Computed values

When the reaction Ru(EtCp)(dmpd) → C14H19Ru* + H* (by C-H scission; Ru(EtCp)(dmpd) = (2,4-dimethylpentadienyl)(ethylcyclopentadienyl)ruthenium) on Cu$_{2}$O(100) with a bridging OH density of 5.6 nm⁻², as a model of the native oxide on Cu (1.43 nm² supercell) is calculated with r2SCAN+rVV10, the H–O separation at the saddle point for the bond that forms is 1.34 angstrom, the C–Cu separation at the saddle point for the bond that forms is 1.94 angstrom, the d$_{TS}$(C–H) of the bond cleaved in the reaction is 1.34 angstrom and the lower bound for the imaginary normal-mode frequency of the first-order saddle point is 896 cm⁻¹. We ran r2SCAN+rVV10 on tetragonal (P4mm) PbTiO$_{3}$(001) sandwiched between short-circuited Pt(001) electrodes (9 cation planes thick, ending in PbO, fcc Pt strained to fit the film, abrupt single-domain model) (remark: not checked against measurements; the film is so thin that its interfaces distort its middle) and found that its P$_{⊥}$(mid-film)/P$_{⊥}$(bulk) is 93 %. We ran r2SCAN+rVV10 on bis(tert-butylimido)bis(dimethylamido)molybdenum adsorbed on a full inhibitor layer of butanethiol (bound by BuSH → C4H9* + S* + ½ H2; 2.7 per nm²) on bare W(110) surface (1.48 nm² supercell) (remark: the inhibitors move aside, over an unknown barrier) and found that its closest-contact distance r$_{min}$ from adsorbate H to inhibitor H is 2.11 angstrom, its height of the precursor Mo atom above the topmost heavy atom of the undisturbed layer is 1.9 angstrom and its q$_{Bader}$ of the adsorbed molecule is -0.02 e. When Hf$_{0.5}$Zr$_{0.5}$O$_{2}$, tetragonal, S.G. P42/nmc, cation sites 12.5% Al and 6.25% W (0 GPa, Hf$_{13}$Zr$_{13}$Al$_{4}$W$_{2}$O$_{64}$ quasirandom supercell, single configuration) is calculated with r2SCAN+rVV10 (remark: the tetragonal cell is distorted, and is tetragonal only on average), the density (ρ) is 7.879 g cm⁻³ and the effective polar phonon frequency is 260 cm⁻¹. When a Cu dopant on a Ge site in rutile GeO$_{2}$ (charge -1, spin 1, about D2h symmetry, nucleus: Ge with 6 O at 1.84 to 1.92 Å, 2.85 Å from the atom with the most spin, mean of 2 alike) is calculated with DFT-HSE06 (remark: the isotropic part lacks core polarization), the ⁷³Ge principal hyperfine coupling constant of smallest magnitude is 4.72 MHz, the principal HFCC A(⁷³Ge), intermediate in magnitude is 4.81 MHz and the germanium-73 hyperfine interaction along the principal axis of strongest coupling is 4.97 MHz. We ran rev-vdW-DF2 on an adlayer of EtCp on Ni-terminated δ-Ni2Si(100) (axes b < a < c) (surface cell area 1.57 nm²) (remark: not checked against measurements) and found that its average formation energy per adsorbate at a coverage of 0.6 nm⁻², relative to gas-phase CH$_{4}$ and H$_{2}$ is 5.37 eV, its average formation energy per adsorbate at a coverage of 1.3 nm⁻², relative to gas-phase CH$_{4}$ and H$_{2}$ is 5.41 eV, its average formation energy per adsorbate at a coverage of 1.9 nm⁻², relative to gas-phase CH$_{4}$ and H$_{2}$ is 5.47 eV, its average formation energy per adsorbate at a coverage of 2.5 nm⁻², relative to gas-phase CH$_{4}$ and H$_{2}$ is 5.68 eV and its average formation energy per adsorbate at a coverage of 3.8 nm⁻², relative to gas-phase CH$_{4}$ and H$_{2}$ is 6.44 eV. When a B dopant on a Ga site in GaN (electrically neutral) is calculated with DFT-r2SCAN, the B displacement from the ideal lattice site is 0.00 angstrom. When the reaction O-H* + BCl3 → O-BCl2* + HCl (first ligand exchange) on Si(100)-(2×1), with one OH and one H on each dimer, and every OH on the same side of the row (1.18 nm² cell) is calculated with r2SCAN+rVV10 (remark: its k-points omit Γ, so the gap may be too wide), the vacuum-aligned highest occupied eigenvalue of the initial slab is -4.94 eV, the lowest unoccupied energy level of the starting slab with respect to vacuum is -3.39 eV and the vacuum-referenced highest occupied level of the reacted slab once any volatile product has desorbed is -5.27 eV. We ran r2SCAN+rVV10 on the reaction Ru(tmm)(CO)3 → Ru(tmm)(CO)2* + CO* (Ru(tmm)(CO)3 = tricarbonyl(trimethylenemethane)ruthenium) at a full inhibitor layer of aniline (bound by aniline → C6H6N* + ½ H2; 2.6 per nm²) on bare Mo(110) surface (1.54 nm² supercell) (remark: not checked against measurements; the inhibitors move aside, over an unknown barrier) and found that its reaction energy to the adsorbed products, relative to the separated reactants is -0.23 eV. When a Si atom (bonded to 2 O at 1.64 to 1.65 Å and 2 Si at 2.32 to 2.34 Å; 0.7 Å from the defect's centre; 0.9 Å into the Si from the interface) at a regular Si-Si bond with added H (charge 0; spin moment 1 μB; 0.5 Å into the Si from the interface) in a stack of SiO2 on Si(001) (model 3) is calculated with r2SCAN ΔSCF on HSE06 geometries (remark: atoms' shifts narrowly missed their lab check; one small model of the interface; the mean of any spin-split line; the passivant doesn't stay bonded at the defect; the named bond stays whole, and another breaks; the frozen core made Si's shifts 12% too large in test molecules), the Si 2p core-level shift relative to the mean binding energy inside defect-free Si is 1.79 eV. When an O atom (bonded to 2 In, 1 Ga and 1 Zn; 3.28 Å from the defect) at an O vacancy holding two H (charge +2; as one H on metal and a hydroxyl; the missing O was bonded to 2 Ga and 1 Zn; nearest metals Ga at 2.0 Å, Zn at 2.1 Å, Ga at 2.5 Å, Ga at 3.1 Å and In at 3.4 Å) in amorphous InGaZnO4 is calculated with DFT-r2SCAN (remark: not checked against measurements; a learned potential made the glass; without the cell's charged background, about 0.2 eV higher per unit of positive charge; with the core hole its sign may differ), the O 1s binding energy shift in the initial-state approximation, relative to the O mean in the pristine film is 0.52 eV and the initial-state ΔBE(O 1s) vs. the same atom without the defect is 0.40 eV. When BF3 adsorbed on bare α-quartz SiO2(0001), closed by siloxane bridges (coverage 0.70 per nm², intact) is calculated with r2SCAN+rVV10, the shortest adsorbate-surface B(ads)···O(surf) contact (non-bonded) is 2.49 angstrom and the maximum change in B–F bond length upon adsorption is 0.005 angstrom. We ran ωB97M-V//ωB97X-D3(BJ) on gaseous TaCl4(PH3) (name: tetrachloro(phosphine)tantalum) (remark: not checked against measurements) and found that its adiabatic IP is 6.95 eV. When a periodic (111) heterostructure of alternating SrTiO$_{3}$ and CaTiO$_{3}$ perovskite layers (cation planes per layer: 2/2, cell: stress-free, space group: P$\bar{1}$, axes: pseudocubic a ≤ b ≤ c, T: 0 K, single domain, constant strain) is calculated with DFT (LDA) (remark: the same calculation in r2SCAN+rVV10 missed its lab check; functionals disagree over twofold along one direction; functionals disagree on whether it's polar; omits the quantum motion that keeps real SrTiO3 non-polar), the mean zero-frequency dielectric permittivity ε(0) is 284, the cross-plane static dielectric constant κ is 325, the static ε$_{r}$ (E ∥ a) is 271, the static ε$_{r}$ along b is 278 and the static dielectric constant along c is 303. When an O atom (of a hydroxyl; neighbours Zn at 1.99 Å (which has 4 O), In at 2.19 Å (4 O), In at 2.35 Å (6 O); H at 1.010 Å; 1.01 Å from the defect) at an O vacancy holding two H (charge +2; as one H on metal and a hydroxyl; the missing O was bonded to 2 In and 1 Zn; nearest metals Zn at 1.9 Å, In at 2.0 Å, In at 2.3 Å, In at 3.2 Å and In at 3.4 Å) in amorphous In-Zn oxide (In:Zn = 1:1) is calculated with r2SCAN ΔSCF (remark: a learned potential made the glass; without the cell's charged background, about 0.2 eV higher per unit of positive charge), the O 1s core-level binding energy shift relative to the O average in the defect-free film is 1.42 eV. We ran ωB97X-D3(BJ) on gaseous Ru(CO)(NH3) (name: ammine(carbonyl)ruthenium) and found that its zero-point energy is 1.254 eV, its minimum harmonic frequency ω$_{min}$ is 52 cm⁻¹ and its max. harmonic vib. freq. is 3607 cm⁻¹. When the gas-phase dissociative electron attachment e⁻ + Sn(OH)(dmamp) → Sn(OH)⁻ + dmamp (dmamp: 1-dimethylamino-2-methyl-2-propoxo) is calculated with B2GP-PLYP-D3(BJ)//ωB97X-D3(BJ) (remark: not checked against measurements), the minimum energy thermochemically required for the reaction at 0 K is 3.63 eV. When an In atom (bonded to 5 O and 1 H; to 5 O without the defect; 1.90 Å from the defect) at interstitial H (charge -1; as H on metal; nearest metals Zn at 1.7 Å, In at 1.9 Å, In at 2.9 Å, Zn at 3.1 Å and In at 3.5 Å) in a-InGaZnO (In:Ga:Zn = 5:1:3) is calculated with DFT-r2SCAN (remark: such values missed their lab check, which had only other elements; a learned potential made the glass; usually not the lowest form at this charge; includes a lasting rearrangement of the glass), the C_Q(¹¹⁵In) is 210 MHz and the asymmetry η$_{Q}$ of the quadrupole coupling tensor is 0.30. When Ta impurity at the Sigma 11 (113) symmetric tilt boundary about [1$\bar{1}$0] in fcc Ir (one impurity atom per 0.86 nm²) is calculated with DFT-r2SCAN (remark: not checked against measurements), the E$_{seg}$^FS (substitutional site in bulk Ir → as-cleaved surface site, negative = bound) is 0.63 eV. When an O atom (in CO; bonded to C) of reacted Cr(CO)6 (split into C5CrO5 (on Ru) and CO (on Ru)) on Ru(0001), with a quarter layer of O in hcp hollows (2×2) (coverage 0.99 per nm²) is calculated with PBEsol ΔSCF on r2SCAN+rVV10 geometries (remark: its lab check passed, but had no case like this; other products may be lower), the O 1s binding energy (referenced to the Fermi level, calibrated to one measured line) is 531.79 eV. We ran DFT-r2SCAN on an O atom (bonded to 1 In and 2 Zn; 3.07 Å from the defect) at an O vacancy holding two H (charge +2; as one H on metal and a hydroxyl; the missing O was bonded to 4 In; nearest metals In at 2.0 Å, In at 2.2 Å, In at 2.3 Å, In at 2.5 Å and Ga at 3.5 Å) in a-InGaZnO (In:Ga:Zn = 3:1:2) (remark: such values missed their lab check; a learned potential made the glass; includes a lasting rearrangement of the glass) and found that its ¹⁷O C_Q is 4.50 MHz and its asymmetry η$_{Q}$ of the quadrupole coupling tensor is 0.65. We ran PBE0-D3(BJ)//ωB97X-D3(BJ) on the gas-phase dissociative electron attachment e⁻ + HfCl2(NEtMe) → HfCl(NEtMe) + Cl⁻ (remark: not checked against measurements; the spin-orbit correction may lower a closed shell slightly too much) and found that its minimum energy thermochemically required for the reaction at 0 K is 1.73 eV. When an F atom (bonded to Mo; 2.7 Å above the adsorbate-free surface's top heavy atom) of intact adsorbed MoF6 on pristine TiN(100) (surface coverage 0.86 nm⁻²) is calculated with r2SCAN on r2SCAN+rVV10 geometries, the Q$_{Bader}$ of F (ground state) is -0.62 e, the net Bader charge of the core-ionized fluorine atom, core-hole charge included is 0.01 e and the ΔN$_{Bader}$ of the adsorbate (core-hole state minus ground state, overestimates charge transfer) is 0.71. We ran r2SCAN-D4//ωB97X-D3(BJ) on the electron-induced loss of a singly charged hydrogen cation from gas-phase SnHCl leaving neutral SnCl and 2 free electrons (remark: not checked against measurements) and found that its minimum energy thermochemically required for the reaction at 0 K is 16.06 eV. When perovskite SrTiO3 with 1 La for Sr and 1 Al for Ti in 4 formula units (lowest arrangement found, (110) film at -2% biaxial strain, space group Pm, pseudocubic axes a ≤ b) is calculated with PBEsol on r2SCAN+rVV10 geometries (remark: not checked against measurements; for one orientation of the dopants; its symmetry isn't settled), the a-axis Born effective charge averaged over the Sr atoms is 2.60 e, the mean strontium dynamical effective charge along the b axis is 2.60 e, the ⟨Z*$_{cc}$⟩ of Sr is 2.57 e, the a-axis Born effective charge averaged over the La atoms is 4.28 e, the mean lanthanum dynamical effective charge along the b axis is 4.28 e and the ⟨Z*$_{cc}$⟩ of La is 4.13 e. We ran CCSD(T)//PBE0-D3(BJ) on the gas-phase reaction YF → Y + F (remark: not checked against measurements; the program warned about an electronic state) and found that its BDE_298 is 673.4 kJ/mol. When the gas-phase dissociative electron attachment e⁻ + Hf(OiPr) → Hf + OiPr⁻ is calculated with ωB97M-V//ωB97X-D3(BJ) (remark: not checked against measurements; an atom's spin-orbit lowering may be too small), the minimum energy thermochemically required for the reaction at 0 K is 3.52 eV. We ran r2SCAN+rVV10 on Ta(NtBu)(NEt2)3 adsorbed on hydroxylated bixbyite Y2O3(111), with 3.1 bridging OH per nm² (0.52 intact molecules per nm²) (remark: not checked against measurements) and found that its adsorption energy (negative if bound) is -1.49 eV. When one HCl molecule in low-k organosilicate glass (SiCOH) with a 1:3 CH3:Si ratio (Si$_{30}$C$_{10}$O$_{55}$H$_{30}$ supercell) is calculated with r2SCAN on r2SCAN+rVV10 geometries (remark: not checked against measurements; the glass is a bond-switching model; in some cells one of the path's saddles is unconfirmed, so the barrier may be too low, or the top is approximate, as no saddle converged, or what the saddle joins is unconfirmed, or a lower path may be missing), the median permeation barrier over 5 cells (highest point on the lowest-barrier path through the glass, relative to the free gas) is 0.64 eV and the median of E$_{TS}$ − E$_{min}$ for diffusion over 5 cells (TS: highest point of the easiest path through the glass, min: lowest-energy site) is 0.86 eV. We ran ωB97M-V/SMD//B3LYP-D4 on the second intermediate in the aqueous cleavage of the In-O bond of In(OH)2(H2O)-OZn(OH)(H2O)2 (a cluster model of an oxide of In, Ga, Zn or Sn, such as IGZO or ITO) by HCl (3 further explicit waters, etchant at 1 mol/L, its parts already together, a path on which the metal first binds the new group; at this point: with the bond whole and a new group other than water on the metal) and found that its bond order (Wiberg) of the In–O linkage to the departing fragment is 0.17, its intrinsic atomic orbital partial charge on the central indium atom is 1.46 e, its IAO charge q(O) of the leaving atom is -0.81 e and its Wiberg bond order of the new In–Cl bond is 0.66. When the splitting of surface-bound AlF into adsorbed aluminum and fluorine atoms on Rh(211) is calculated with optB88-vdW//rev-vdW-DF2 (remark: the same calculation in rev-vdW-DF2 missed its lab check), the activation barrier relative to the adsorbed reactant is 1.71 eV and the E$_{TS}$ − E(gas-phase reactant) is -2.04 eV. We ran DFT-PBEsol on Ti on the Si sublattice at the (113) twin in C54 TiSi$_{2}$ (coverage of 1.4 solute atoms per nm², with c the longest axis and a the shortest) (remark: not checked against measurements) and found that its energy of segregation from the same kind of site in bulk TiSi$_{2}$ to the most stable site (negative if bound) is -1.79 eV.